DFT results

Task: estimate the HSE06 hybrid DFT result for ordered YSe1.5S0.5 in P1, no. 1.
Answer: shear modulus (Hill average) 26.63 GPa, Young's modulus (Hill average) 70.39 GPa, energy of mixing from YS2 and YSe2 in the C2/m structure 19.39 meV/atom, Poisson's ratio (Hill average) 0.322, longitudinal speed of sound in a polycrystal 4.572 km/s and transverse speed of sound in a polycrystal 2.345 km/s

Q: What does DFT (PBEsol) give for a slab cut parallel to the (001) plane of Ba2CoN2 (film thickness ~13 Å, plane indexed on the ordered lattice, O replacing the outermost N atoms) (remark: doubtful)?
A: The work function is 1.3 eV.

Task: estimate the r²SCAN+rVV10 result for Ti substituting for Mg in NiAs-type MgTe in P63/mmc (1 in 36).
Answer: net spin moment of the cell 2 μB and largest spin moment on one atom 1.663 μB

Task: estimate the r2SCAN meta-GGA result for Sc2ZrS in C2/m, no. 12.
Answer: density 4.120 g/cm³, mean distance to the nearest neighbour 2.510 Å and mean distance from S to its 6 nearest neighbours 2.518 Å

Q: What does DFT (PBEsol) give for the (10-11) face of Sc6TaO12 in R-3, no. 148 (11.8 Å thick film)?
A: The density of states within about 0.2 eV of the Fermi level is 0.497 states/eV per atom.

Q: What does HSEsol give for the (110) surface of Sc4TiN5 in I4/mmm (8.8 Å film) (remark: doubtful: it includes the strain energy of another functional's geometry)?
A: The surface energy is 1.4 J/m².

Task: estimate the DFT (PBEsol) result for the (11-20) face of InGa2N2As in P3m1, no. 156 (7.1 Å thick film).
Answer: calculated smallest direct gap 0.533 eV

Task: estimate the r2SCAN meta-GGA result for the (110) face of MgCuP in F-43m, no. 216 (6.1 Å thick film).
Answer: surface energy 0.9 J/m²

Q: What does WC give for LaRu2Ge2 in I4/mmm, no. 139?
A: The calculated band gap is 0.0 eV.

Task: estimate the r2SCAN meta-GGA result for the (0001) face of Sr4HgPb2 in R-3m, no. 166 (9.2 Å thick film).
Answer: electron affinity 2.1 eV

Task: estimate the DFT (PBEsol) result for Li2SiS3 in Imm2, no. 44.
Answer: volume 19 Å³ per atom

Q: What does HSE06 hybrid DFT give for a substitutional germanium impurity at the silicon site (Ge_Si) (next to 6 Ti) in WTi5C4Si2 in P3m1, no. 156 (1 of 8 replaced)?
A: The density of states within about 0.4 eV of the Fermi level is 0.230 states/eV per atom.

Q: What does DFT-LDA give for a substitutional tungsten impurity at the hafnium site (W_Hf) in hafnia (HfO2) in Pca21, no. 29 (1 of 8 replaced)?
A: The calculated widest gap near the Fermi level is 2.654 eV and the calculated gap between filled and empty levels is 0.618 eV.
In the lab, undoped HfO2 (phase not stated) shows a band gap of 5.9 eV.

Q: What does HSE06 hybrid DFT give for a neutral antimony vacancy (V_Sb) in Sc10In3Sb3 in P-62m, no. 189 (32 atoms per supercell)?
A: The density of states within about 0.4 eV of the Fermi level is 0.540 states/eV per atom.

Q: What does MACE-MPA-0 (machine-learned potential) give for the (001) face of Mg8AuAl2 in Immm, no. 71 (14.3 Å thick film)?
A: The surface energy is 0.7 J/m².

Task: estimate the DFT (PBEsol) result for In2SeS in Pmn21 (remark: doubtful: it relaxed to a cell whose proportions differ from the given one's by over 8%).
Answer: calculated band gap 0.5 eV